First-principles data

GAM run on Sr2CoNbO6 (Fm-3m), Zn substituting for Co, 1 in 4 (remark: doubtful: the cells may be in different spin or electronic states, so their differences needn't come from the stated change) finished: net spin moment of the cell = 13 μB